Compound & Case & Method & Remark & Arrhenius parameter E$_a$ for the rate constant from the adsorbed state at 400 °C [eV] & log10 of the forward rate constant from the adsorbed state (s⁻¹) at 400 °C & log10 of the backward rate constant (s⁻¹) at 400 °C & Decadic logarithm of the reaction probability per incident molecule at 400 °C \\
\hline
amorphous SiO$_2$ with 4.1 OH/nm² & reaction [C2H3O2]* + MoOCl4 → Cl* + [C2H3O2]MoOCl3 at a full inhibitor layer of acetic acid (bound by AcOH + OH* → C2H3O2* + H2O; 3.4 per nm²), 10 Pa gas pressure, 1.45 nm² cell & transition-state theory on rev-vdW-DF2//r2SCAN+rVV10 & not checked against measurements; an unconfirmed saddle; one patch of a glass that a learned potential made; the slab has a lower form; with estimated vibrations & 1.77 & -0.1 & 4.7 & -11.4 \\